| formula | system | functional | remark | result |
|---|---|---|---|---|
| Si(110) with a monolayer of F (one on each outermost Si atom) | etch step (*Si)(*SiF)SiF2 + F2(g) → (*Si)SiF3 + *SiF2 (F2 breaking the Si-Si chain bond; once the site has reacted with 1 F2), in-plane cell area of 1.25 nm² | HSE06-D3(BJ)//r²SCAN+rVV10 with a ωB97M-V cluster correction | r2SCAN+rVV10 missed its lab check on barriers; a lower path may exist; for an etchant aimed at that atom, though a free one may go elsewhere | E_act (adsorbed reactants → TS) 0.23 eV; E(TS) − E(separated reactants) 0.12 eV; effective barrier (largest energy rise from an earlier to a later state along the pathway) 0.23 eV |
| biaxially strained GaAs(110) (+3.0% in plane, otherwise clean) | reaction CH3* + H* → CH4(g) (recombinative desorption) at two bonded surface atoms (Ga-CH3 and As-H), surface supercell of 1.44 nm² | HSE06-D3(BJ)//r²SCAN+rVV10 | r2SCAN+rVV10 missed its lab check on barriers; a higher saddle may lie on the way | forward reaction barrier, Ea,fwd 1.67 eV; reverse reaction barrier relative to the adsorbed product state 1.92 eV |
| SiO2(101) surface (α-cristobalite) bearing 4.9 OH/nm² as single silanols | reaction O-WCl4* + H2O2 → O-WCl3(OOH)* + HCl (co-reactant's ligand exchange; following O-H* + WCl5 → O-WCl4* + HCl; the grafted W is bonded to one O and one OH of the surface), surface supercell of 1.63 nm² | RPBE//r²SCAN+rVV10 | r2SCAN+rVV10 missed its lab check on barriers; a lower path may exist; the saddle may be that of another motion | barrier height referenced to the adsorbed state 0.70 eV; apparent activation energy (TS relative to the separated reactants) -0.06 eV; reverse reaction barrier, largest minimum-to-saddle-point rise 0.41 eV; overall activation energy, largest rise from any state to a later one, with desorption included 0.70 eV |
| AlN(0001), with three F for every four top Al atoms | etch step *AlF2 + *N + HF(g) + H2O(g) → *AlF2-F + *N-H + H2O(g) (HF splitting its H-F bond over AlF2 and N, with H2O as the proton's relay), 1.00 nm² cell | RPBE//r²SCAN+rVV10 | not checked against measurements; a barrierless path may exist; a higher saddle may lie on the way; a lower path may exist; the polar slab has an unscreened field; the saddle covers only a later part of the step | E_act (adsorbed reactants → TS) 2.62 eV; E(TS) − E(separated reactants) -0.25 eV |
| Ge(111) with a monolayer of H (one on each outermost Ge atom) | etch step (*Ge)SiHF2 + HF(g) + H2O(g) → *GeH + H2O(g) + SiHF3(g) (HF breaking the last Si-Ge back bond, with H2O as the proton's relay), in-plane cell area of 1.25 nm² | RPBE//r²SCAN+rVV10 | r2SCAN+rVV10 missed its lab check on barriers; a lower path may exist; other bonds change too | E_act (adsorbed reactants → TS) 1.18 eV; E(TS) − E(separated reactants) 1.06 eV; activation energy of the reverse reaction starting from the adsorbed products 2.27 eV |
| bare α-Al2O3(0001) | etch step PF3(g) → F (on 1 Al) + PF2 (on 1 Al and 1 O), with the surface's Al-O parted (PF3 breaking its P-F bond), 1.37 nm² cell | rev-vdW-DF2//r²SCAN+rVV10 | not checked against measurements | E_act (adsorbed reactants → TS) 0.19 eV; E(TS) − E(separated reactants) -0.54 eV; reverse barrier 1.43 eV |
| GaN(10-10), with one NH2 on each top Ga and one H on each top N | reaction N-H* + GaCl3 → N-GaCl2* + HCl (first ligand exchange), 0.99 nm² cell | HSE06-D3(BJ)//r²SCAN+rVV10 | r2SCAN+rVV10 missed its lab check on barriers | E_act (adsorbed reactants → TS) 0.77 eV; ΔE‡ relative to separated reactants -1.78 eV; reverse barrier height measured from the adsorbed product state 1.04 eV; overall activation energy (maximum energy increase from any state to any later state, including desorption) 1.68 eV |
| β-Si3N4(0001) with 6.0 NH2 and 6.0 NH per nm² | reaction N-GaEt2* + N2H4 → N-GaEt(NHNH2)* + C2H6 (co-reactant's ligand exchange; following N-H* + GaEt3 → N-GaEt2* + C2H6; the grafted Ga is bonded to one N and one NH2 of the surface), 1.50 nm² cell | r²SCAN+rVV10 | this method missed its lab check on barriers | E_act (adsorbed reactants → TS) 1.71 eV; ΔE‡ relative to separated reactants 1.12 eV; reverse energy barrier starting from an intermediate 2.07 eV |